Calculated properties

Task: estimate the r²SCAN result for the Cu vacancy on Al/Cu-terminated D513 Cu2Al3(11-20) (ideal cut) (remark: not checked against measurements; this ideal face wouldn't be stable in equilibrium).
Answer: hTST prefactor for jumps in the [001] direction 13 THz and absolute value of the imaginary vibrational frequency at the transition state, along [001] 4.2 THz

Task: estimate the RPBE//rev-vdW-DF2 result for Al(iPr-amd)(CH3) adsorbed on Al-terminated θ-CuAl2(001) (iPr-amd: N,N'-diisopropylacetamidinate) (remark: the same calculation in rev-vdW-DF2 missed its lab check).
Answer: formation energy ΔEf with respect to solid aluminum and gaseous CH4, NH3 and H2 9.01 eV

Task: estimate the HSE result for a substitutional P impurity at the S site (P_{S}) in wurtzite cadmium sulphide (P63mc, No. 186) (remark: not checked against measurements).
Answer: (3+/+) charge transition level above the VBM 0.47 eV and (3+/+) charge transition level below the CBM 1.76 eV

Task: estimate the HSE06 on r²SCAN geometries result for Cu migration by the interstitial mechanism in HfB2 (P6/mmm) (remark: not checked against measurements; a hybrid on so coarse a k-mesh is unreliable in a metal).
Answer: in-plane migration barrier, (001) plane 2.80 eV